TiCo2NiSi5 [P3m1] | LDA | density of electronic states g(E) within roughly 0.4 eV on either side of the Fermi level: 0.428 states/eV per atom
yttrium indium tin carbide Y₄InSnC₂ [P6̄m2, No. 187], neutral Sn interstitial, supercell of 32 atoms | r²SCAN+rVV10+SOC | density of electronic states g(E) within roughly 0.4 eV on either side of the Fermi level: 0.351 states/eV per atom
intermetallic MgIrCu₂ [P4/mmm, No. 123], neutral O interstitial, supercell of 32 atoms | MS1 | density of electronic states g(E) within roughly 0.4 eV on either side of the Fermi level: 0.462 states/eV per atom
intermetallic FePdNi₆ [P6̄m2, No. 187] | BEEF-vdW | density of electronic states g(E) within roughly 0.4 eV on either side of the Fermi level: 1.211 states/eV per atom | spin polarisation of the electronic states near the Fermi level: -66.49 % | maximum local spin moment: 2.886 μ_B
iron arsenide Fe₃As [Pm3̄n, No. 223] | r²SCAN | density of electronic states g(E) within roughly 0.4 eV on either side of the Fermi level: 0.554 states/eV per atom | spin polarisation of the electronic states near the Fermi level: -32.59 % | maximum local spin moment: 2.774 μ_B
Ge₄Si₁₁C [Cm, No. 8], neutral vacant Si site (site 5 of 11), supercell of 32 atoms | HISS | density of electronic states g(E) within roughly 0.4 eV on either side of the Fermi level: 0.120 states/eV per atom
titanium cobalt palladium arsenide Ti₃Co₂Pd₂As₄ [Pm, No. 6], Pt substitutional on Pd (10-fold site), 1 of 6 replaced | GGA-PBEsol | density of electronic states g(E) within roughly 0.4 eV on either side of the Fermi level: 0.671 states/eV per atom
intermetallic SrCuGa₆ [P4/mmm, No. 123] | optB88-vdW | density of electronic states g(E) within roughly 0.4 eV on either side of the Fermi level: 0.257 states/eV per atom
intermetallic Pd₄Ag₅ [I4/mmm, No. 139] | r²SCAN (remark: doubtful) | density of electronic states g(E) within roughly 0.4 eV on either side of the Fermi level: 0.509 states/eV per atom
hafnium tantalum vanadium carbide HfTa₂V₃C₆ [P4mm, No. 99], neutral vacant Ta site (site 1 of 2), supercell of 48 atoms | SG4 | density of electronic states g(E) within roughly 0.4 eV on either side of the Fermi level: 0.402 states/eV per atom
intermetallic FePd₉Sn₂ [P4/mmm, No. 123], neutral Fe-on-Sn antisite defect, supercell of 24 atoms | GGA-PBEsol | density of electronic states g(E) within roughly 0.4 eV on either side of the Fermi level: 0.785 states/eV per atom | spin polarisation of the electronic states near the Fermi level: -24.44 % | total magnetization of the cell: 13.4 μ_B | maximum local spin moment: 3.421 μ_B
hafnium nickel telluride Hf₆NiTe₂ [P31m, No. 157], Br substitutional on Te, 1 of 6 replaced | AM05 | density of electronic states g(E) within roughly 0.4 eV on either side of the Fermi level: 0.700 states/eV per atom
corundum-type V2O3 [R-3c], N substituting for O, 1 in 24 | r²SCAN | density of electronic states g(E) within roughly 0.4 eV on either side of the Fermi level: 0.461 states/eV per atom | spin polarisation of the electronic states near the Fermi level: 98.59 % | total magnetization of the cell: 31 μ_B | maximum local spin moment: 1.650 μ_B
intermetallic W₃MoMn₈ [P3m1, No. 156] | HSE | density of electronic states g(E) within roughly 0.4 eV on either side of the Fermi level: 0.853 states/eV per atom
zinc gallium tin antimonide ZnGaSnSb₃ [Imm2, No. 44] | GGA-PBEsol | density of electronic states g(E) within roughly 0.4 eV on either side of the Fermi level: 0.105 states/eV per atom
intermetallic Pt₂CuIn [I4/mmm, No. 139], neutral Cu-on-Pt antisite defect, supercell of 32 atoms | HSE12s | density of electronic states g(E) within roughly 0.4 eV on either side of the Fermi level: 0.218 states/eV per atom